* Ni2Si (Pnma), (010) surface, 7.4 Å film: GGA-PBE (remark: doubtful: it includes the strain energy of another functional's geometry) surface energy σ 1.88 J m-2
* TiSi$_{3}$C$_{4}$(11$\bar{2}$0) slab (P3m1, #156), film 6.3 angstroms in thickness: GGA-PBEsol surface energy σ 2.38 J m-2
* TaNbN$_{2}$(100) slab (Imm2, #44), film 7.3 angstroms in thickness: rev-vdW-DF2 (remark: doubtful: it includes the strain energy of another functional's geometry) surface energy σ 3.41 J m-2
* corundum-type In$_{2}$O$_{3}$(0001) slab, film 9.8 angstroms in thickness: optB88-vdW (remark: doubtful: it includes the strain energy of another functional's geometry) surface energy σ 1.33 J m-2
* PtCuAl$_{3}$(11$\bar{2}$0) slab (P3m1, #156), film 4.2 angstroms in thickness: DFT-LDA (remark: doubtful: it includes the strain energy of another functional's geometry) surface energy σ 1.64 J m-2
* anti-NiAs-type NbN(10$\bar{1}$0) slab, film 5.1 angstroms in thickness: GGA-PBEsol surface energy σ 2.48 J m-2
* AgIn(11$\bar{2}$0) slab (P$\bar{6}$m2, #187), film 9.5 angstroms in thickness: GGA-PBEsol surface energy σ 0.54 J m-2
* rhombohedral GeSe(11$\bar{2}$0) slab, film 15.7 angstroms in thickness: MACE-MPA-0 (machine-learned potential) surface energy σ 0.18 J m-2
* Hf$_{2}$N$_{2}$S(11$\bar{2}$0) slab (P6$_{3}$/mmc, #194), film 5.3 angstroms in thickness: GGA-PBEsol surface energy σ 1.64 J m-2
* Cd2AsBr (P3m1), (11-20) surface, 4.4 Å film: PBEsol+D3(BJ) (remark: doubtful: it includes the strain energy of another functional's geometry) surface energy σ 0.32 J m-2
* L21 Co$_{2}$MnSi(110) slab, film 3.9 angstroms in thickness: SevenNet-0 (machine-learned potential) surface energy σ 1.85 J m-2
* L11 NiCu(10$\bar{1}$0) slab, film 5.0 angstroms in thickness: r2SCAN meta-GGA surface energy σ 2.28 J m-2